Formula; Space group; Functional; Remark; Magnetic moment per atom [μB per atom]
NiPS3; C2/m; DFT (r2SCAN); in its own antiferromagnetic order; 0.00